When Al₄PBiSb₂ (space group P4̄m2) is calculated with PET-OMat-S (machine-learned potential) (remark: without LO-TO splitting), the maximum zone-center phonon frequency (no LO-TO splitting) is 362 cm-1.
When cubic perovskite YbCsCl₃ (space group Pm3̄m) is calculated with HSE06 (remark: without LO-TO splitting), the maximum zone-center phonon frequency (no LO-TO splitting) is 218 cm-1.
When SnGe₆C (space group P3m1) is calculated with MACE-MPA-0 (machine-learned potential) (remark: without LO-TO splitting), the maximum zone-center phonon frequency (no LO-TO splitting) is 435 cm-1.
When magnesium vanadium oxide (MgVO₃) (space group Cmcm) is calculated with PBEsol (remark: without LO-TO splitting), the maximum zone-center phonon frequency (no LO-TO splitting) is 980 cm-1.
We ran MACE-MPA-0 (machine-learned potential) on the Pd-Au-In compound Pd₂AuIn (space group P4/mmm) (remark: without LO-TO splitting) and found that its maximum zone-center phonon frequency (no LO-TO splitting) is 164 cm-1.
When La2InTe (space group Cmcm) is calculated with r²SCAN (remark: without LO-TO splitting), the maximum zone-center phonon frequency (no LO-TO splitting) is 143 cm-1.
We ran PET-OMat-S (machine-learned potential) on the Ru-Al compound RuAl₅ (space group P3̄m1) (remark: without LO-TO splitting) and found that its maximum zone-center phonon frequency (no LO-TO splitting) is 349 cm-1.
When the V-Ru compound V₃Ru (space group Immm) is calculated with PET-MAD-S 1.6 (machine-learned potential) (remark: without LO-TO splitting), the maximum zone-center phonon frequency (no LO-TO splitting) is 285 cm-1.